Simulation summary

| formula | symmetry | system | functional | ²⁷Al CQ [MHz] | atomic spin population (Voronoi partitioning) [electrons] |
|---|---|---|---|---|---|
| alpha-Al2O3 | R-3c | Hf on Al's site next to Hf on Al's site, charge -1, spin 1/2, about Ci symmetry, nucleus: Al with 6 O at 1.85 to 1.99 Å, 3.57 Å from the atom with the most spin, mean of 2 alike | r2SCAN on HSE06 geometries | -3.96 | 0.002 |
| wurtzite AlN | - | Mo on the Al site (MoAl), charge +2, spin 1/2, about Cs symmetry, nucleus: Al with 4 N at 1.85 to 1.95 Å, 3.17 Å from the atom with the most spin, mean of 2 alike | PBEsol on HSE06 geometries | 8.06 | 0.007 |